Formula & Symmetry & System & Functional & Remark & Substitution energy E_sub [eV] \\
\hline
Cs2LiTlCl6 & Fm-3m & Na substituting for Li, 1 in 4 & GGA-PBEsol & - & 0.10 \\
vacancy-ordered double perovskite rubidium hexabromotitanate(IV) & - & Ti-site Sb (Sb(Ti)), 1/4 substitution & HSE & doubtful: it includes the strain energy of another functional's geometry & 4.14 \\
ordered GeS0.125Se0.875 & Pm & Se-site Br (Br(Se)) (site 3 of 5), 1/14 substitution & r2SCAN+rVV10 & - & 0.60 \\
Ca5Ir3O12 & P-62m & Ca-site Ga (Ga(Ca)) (6-fold site), 1/10 substitution & HSE & - & 3.57 \\
Mg2ZnSb2 & P3m1 & Zn-site Ga (Ga(Zn)), 1/9 substitution & r²SCAN & - & 0.44 \\
ScSe2 & - & Sc-site Zr (Zr(Sc)) in a sheet, 1/12 substitution & GGA-PBEsol & - & 0.75 \\
LiIrBi2O6 & R3 & Ge substituting for Bi (site 2 of 2), 1 in 6 & r2SCAN+SOC & doubtful: it includes the strain energy of another functional's geometry & -0.52 \\
ordered Sn0.25Ge0.75O2 & C2 & Ge-site Sb (Sb(Ge)) (site 2 of 2), 1/6 substitution & GGA-PBEsol & - & 2.35 \\